GGA-PBEsol predicts that a film, in (101) orientation, of Ti3Mo2Zn (slab thickness ca. 9 Å, Miller indices {310} referred to the underlying cubic lattice) has an electron work function of 3.46 eV.

HSE06 gives PtNi2Si3 (space group R3m) a DOS near E_F (about ±0.2 eV) of 0.332 states/eV per atom.